[r2SCAN+rVV10] clean Al(110) surface after uptake of 8.9 F atoms/nm², surface unit cell of 0.90 nm² (remark: a rebuilt layer, which a real surface needn't reach; from a provisional projection): initial-state average ICOHP of the back bonds to Al left unbroken, for surface Al that gains 1 added F neighbors = -2.17 eV, average back-bond ICOHP to Al after surface modification (unbroken bonds, surface Al with 1 added F) = -2.26 eV
[LC-ωPBE-D3(BJ)/SMD//B3LYP-D4] the aqueous cleavage of the Ge-H bond of GeH(GeH3)F-H (a cluster model of germanium) by F⁻, 3 further explicit waters, etchant at 1 mol/L, associative path (remark: this method missed its lab check; the change with temperature is unreliable; a lower path may exist; ωB97M-V's barriers for Ge and SiGe are far above those from measured etch rates): log10 of the pseudo-first-order Eyring rate constant per bond in s⁻¹ at 80 °C and 1 mol/L etchant = -14.0
[RPBE//rev-vdW-DF2] NH3(ads) → NH2(ads) + H(ads) on NiSi(010) (Ni/Si termination, b < a < c): E_a from the adsorbed reactant = 0.65 eV, E_TS relative to the gas-phase reactant = 0.04 eV
[r2SCAN] La replacing Hf in the Ti3AlC(001)/m-HfO2(001)/Ti3AlC(001) MIM stack, 2.8 Å from the electrode's outermost atomic layer at interface 1, bonded to 6 O, 7.5×10¹³ cm⁻² (remark: one site in one model): electron transfer to the electrode from the defect (QTAIM/Bader), number of electrons = -0.06, minimum bond length at the La atom (La–O bond) = 2.28 Å, net Bader charge of the La atom = 2.05 e
[harmonic transition-state theory on optB88-vdW//rev-vdW-DF2] bond cleavage in Ta(NH3)I2* yielding Ta(NH3)I* + I* on ε-TaN(10-11) terminated by N atoms (remark: the same calculation in rev-vdW-DF2 missed its lab check on barriers): decadic logarithm of the forward rate coefficient in s⁻¹ at 200 °C = 12.5, decadic logarithm of the forward rate coefficient in s⁻¹ at 300 °C = 12.5, decadic logarithm of the forward rate coefficient in s⁻¹ at 400 °C = 12.6, lg(k_rev/s⁻¹) at 300 °C, site-normalised, unit coverages = 11.0
[r2SCAN] amorphous InGaZnO4 (cooled at 3 K/ps), Zn atom (bonded to 4 O; 3.53 Å from the defect) at an O vacancy (charge 0; the missing O was bonded to 2 Ga and 2 Zn; nearest metals Ga at 1.5 Å, Zn at 1.8 Å, Zn at 1.9 Å, Ga at 2.4 Å and Zn at 3.5 Å) (remark: such values missed their lab check; a learned potential made the glass): ⁶⁷Zn quadrupolar coupling constant C_Q = -31.1 MHz, quadrupole asymmetry parameter η = 0.84
[B3LYP-D4/C-PCM with no outer waters] [Cr(HO2)(OH)(H2O)4]+ in water, octahedral, quartet, ligand bound by 1 O, protonated at O; ligand, in any protonation state: peroxide: Cr–O(ligand) distance = 1.891 Å, chromium–hydroxide bond length = 1.892 Å, shortest chromium–water bond length = 2.041 Å, longest Cr–OH2 bond length = 2.091 Å
[HSE06 on r2SCAN geometries] amorphous In-Ga-Zn oxide (In:Ga:Zn = 1:2:1), O atom (bonded to 1 In, 1 Ga and 1 Zn; 3.64 Å from the defect) at an O vacancy holding one H (charge -1; as H on metal; the missing O was bonded to 1 In and 2 Ga; nearest metals In at 1.6 Å, Ga at 1.7 Å, Ga at 2.0 Å, Zn at 3.4 Å and In at 3.8 Å) (remark: such values missed their lab check; a learned potential made the glass; metals trap two of the electrons, and in HSE06 such forms are almost never as stable as charge +1): oxygen-17 quadrupolar coupling C_Q = -4.00 MHz
[harmonic transition-state theory on r2SCAN+rVV10//rev-vdW-DF2] CH3CCH_ads → CH3CC_ads + H_ads on silicon-terminated NbSi2(10-12) (remark: the same calculation in rev-vdW-DF2 missed its lab check on barriers): decadic logarithm of the forward rate coefficient in s⁻¹ at 200 °C = 0.3, decadic logarithm of the forward rate coefficient in s⁻¹ at 300 °C = 2.5, decadic logarithm of the forward rate coefficient in s⁻¹ at 400 °C = 4.1, lg(k_rev/s⁻¹) at 300 °C, site-normalised, unit coverages = 1.0, base-10 logarithm of the reactive sticking coefficient at 300 °C = 0.0
[r2SCAN] quartz (O2Si) (P3_221), Al_Si-F_O associate, charge state 0 (remark: such values missed their lab check): initial-state O 1s core-level binding-energy shift relative to the perfect crystal, averaged over 3 atoms 2.1 Å from the defect center = -0.92 eV, Si 2p XPS binding energy shift from the pristine host (initial-state approximation, one atom 2.5 Å away from the defect center) = 1.07 eV, O 1s XPS binding energy shift from the pristine host (initial-state approximation, one atom 3.0 Å away from the defect center) = 0.58 eV, O 1s XPS binding energy shift from the pristine host (initial-state approximation, one atom 3.3 Å away from the defect center) = 0.59 eV, Si 2p XPS binding energy shift from the pristine host (initial-state approximation, one atom 3.3 Å away from the defect center) = -0.45 eV, O 1s XPS binding energy shift from the pristine host (initial-state approximation, one atom 3.4 Å away from the defect center) = 0.07 eV
[transition-state theory on PBE0-D3(BJ)] the gas-phase reaction P(NMe2)3 + HF → PF(NMe2)2 + HNMe2 (remark: not checked against measurements; the barrier from the reactants' complex may be much higher): common logarithm of the pseudo-unimolecular rate constant in s⁻¹ at 200 °C with the co-reactant at 100 Pa = -4.6, common logarithm of the pseudo-unimolecular rate constant in s⁻¹ at 300 °C with the co-reactant at 100 Pa = -3.4, common logarithm of the pseudo-unimolecular rate constant in s⁻¹ at 400 °C with the co-reactant at 100 Pa = -2.5
[scalar-relativistic r2SCAN] an isolated pair of neutral C and V atoms, lowest electronic state found, classical scattering by the repulsive part of the potential, V striking C at rest, by laboratory energy (remark: not checked against measurements): nuclear stopping cross-section S_n(E) at E = 524 eV = 299 eV Å², nuclear stopping cross-section S_n(E) at E = 1572 eV = 525 eV Å², nuclear stopping cross-section S_n(E) at E = 5241 eV = 775 eV Å², nuclear stopping cross-section S_n(E) at E = 15724 eV = 928 eV Å²